{"compound": "Al6PAs5", "space_group": "No. 115", "system": "neutral vacant arsenic site (VAs) (site 1 of 3), supercell of 48 atoms", "method": "TASK", "maximum local spin moment [μ_B]": 0.075}